Task: estimate the r2SCAN on HSE06 geometries result for Al on Hf's site next to Nb on Hf's site in monoclinic HfO2 [P21/c] (charge -1, spin 1/2, about C1 symmetry, nucleus: O with 1 Al at 2.10 Å, 2 Hf at 2.15 to 2.35 Å and 1 Nb at 2.24 Å, 2.24 Å from the atom with the most spin) (remark: in a test radical the isotropic part was over 25% off the all-electron value).
Answer: ¹⁷O A_iso -2.82 MHz and axial component of the ¹⁷O hyperfine tensor, (A∥ − A_iso)/2 -3.01 MHz

Q: What does r2SCAN on HSE06 geometries give for a defect pair of an Y dopant on a Hf site and antisite Si on the Hf sublattice in tetragonal HfSiO₄ [#141] (charge 0, spin 1/2, about Cs symmetry, nucleus: O with 1 Si at 1.70 Å and 1 Y at 2.50 Å, with the most spin) (remark: a lower, rearranged state exists; in a test radical the isotropic part was over 25% off the all-electron value)?
A: The ¹⁷O A_iso is -87.2 MHz and the axial component of the ¹⁷O hyperfine tensor, (A∥ − A_iso)/2 is -114 MHz.

Q: What does HSE give for a defect pair of an Y dopant on a Zr site and a Nb dopant on a Zr site in monoclinic ZrO₂ (charge -1, spin 1/2, about C1 symmetry, nucleus: O with 3 Zr at 2.16 to 2.27 Å and 1 Nb at 2.17 Å, 2.17 Å from the atom with the most spin)?
A: The ¹⁷O A_iso is 1.58 MHz, the axial component of the ¹⁷O hyperfine tensor, (A∥ − A_iso)/2 is -3.01 MHz, the C_Q(¹⁷O) is -1.01 MHz, the quadrupolar asymmetry parameter η_Q is 0.70, the Voronoi spin population of the atom is 0.026 electrons and the p contribution to the site's PAW-sphere spin magnetisation is 0.005 electrons.

Q: What does HSE give for a defect pair of an O-site vacancy and a F dopant on an O site in theta-Al₂O₃ (charge 0, spin 1/2, on the O site with 3 Al at a mean 1.83 Å and the O site with 3 Al at a mean 1.79 Å, about C1 symmetry, nucleus: O with 4 Al at 1.84 to 2.00 Å, 3.21 Å from the atom with the most spin)?
A: The ¹⁷O A_iso is -33.2 MHz, the axial component of the ¹⁷O hyperfine tensor, (A∥ − A_iso)/2 is -3.33 MHz, the C_Q(¹⁷O) is -0.72 MHz, the quadrupolar asymmetry parameter η_Q is 0.36, the Voronoi spin population of the atom is 0.026 electrons and the net s-electron spin within the atom's projector augmented-wave sphere is 0.004 electrons.

Task: estimate the r2SCAN on HSE06 geometries result for a defect pair of H at an interstitial site and an Y dopant on a Zr site in HfZrO₄ [#7] (polar orthorhombic phase, Hf and Zr in alternate (001) planes, charge +1, spin 1/2, about C1 symmetry, nucleus: O with 2 Hf at 2.08 to 2.13 Å, 1 Zr at 2.21 Å and 1 Y at 3.02 Å, 2.72 Å from the atom with the most spin) (remark: a lower, rearranged state exists; in a test radical the isotropic part was over 25% off the all-electron value).
Answer: ¹⁷O A_iso -11.1 MHz and axial component of the ¹⁷O hyperfine tensor, (A∥ − A_iso)/2 -10.7 MHz

Task: estimate the r2SCAN on HSE06 geometries result for a defect pair of a Zn dopant on a Ga site and an Al dopant on a Ga site in monoclinic Ga₂O₃ (charge +1, spin 1, on the Ga site with 4 O at a mean 1.84 Å and the Ga site with 6 O at a mean 2.00 Å, about C1 symmetry, nucleus: O with 1 Ga at 1.92 Å, 1 Al at 1.97 Å and 1 Zn at 2.02 Å, with the most spin) (remark: in a test radical the isotropic part was over 25% off the all-electron value).
Answer: ¹⁷O A_iso -47.3 MHz and axial component of the ¹⁷O hyperfine tensor, (A∥ − A_iso)/2 -49.4 MHz

Q: What does DD-PBE0 on HSE06 geometries give for Hf on Si's site next to Zr on Si's site in α-quartz SiO2 [P3221] (charge +1, spin 1/2, about C1 symmetry, nucleus: O with 1 Si at 1.62 Å and 1 Zr at 1.93 Å, 2.48 Å from the atom with the most spin)?
A: The ¹⁷O A_iso is -18.8 MHz, the axial component of the ¹⁷O hyperfine tensor, (A∥ − A_iso)/2 is -8.21 MHz, the C_Q(¹⁷O) is -2.85 MHz and the Voronoi spin population of the atom is 0.042 electrons.